{"formula": "Zr2Ni2Au", "sg": "P4/mbm, tetragonal", "case": "(100) slab, 10.4 Å thick film", "xc": "vdW-DF-cx", "remark": "doubtful: it includes the strain energy of another functional's geometry", "surface energy γ [J m-2]": 2.47}
{"formula": "CuBi3O6", "sg": "P2/m, monoclinic", "case": "(110) slab, 6.3 Å thick film", "xc": "vdW-DF3-opt2", "remark": "doubtful: it includes the strain energy of another functional's geometry", "surface energy γ [J m-2]": 0.51}
{"formula": "LaScNi2Ga2", "sg": "P-3m1, trigonal", "case": "(10-10) slab, 3.7 Å thick film", "xc": "HSE06", "remark": "doubtful: it includes the strain energy of another functional's geometry", "surface energy γ [J m-2]": 1.59}
{"formula": "NbIr", "sg": "P2_1/m, monoclinic", "case": "(001) slab, 9.8 Å thick film", "xc": "r2SCAN", "remark": "doubtful: it includes the strain energy of another functional's geometry", "surface energy γ [J m-2]": 2.28}